Calculated properties

La3CuGeSe7 (P63), F on Se's site, site 6c at 0.1 0.58 0.26
functional: HSE
(+/-) defect level above the top of the valence band: 1.21 eV
(+/-) defect level below the bottom of the conduction band: 0.94 eV

delta-germanium(IV) sulfide, arsenic on the germanium site (As_Ge)
functional: HSE
(+/0) defect level above the top of the valence band: 1.89 eV
(+/0) defect level below the bottom of the conduction band: 1.47 eV
(0/-) defect level above the top of the valence band: 2.15 eV
(0/-) defect level below the bottom of the conduction band: 1.21 eV